Calculations on AgSbPCl (Amm2) (at 3 GPa) with LDA yield a theoretical band gap of 0.00 eV.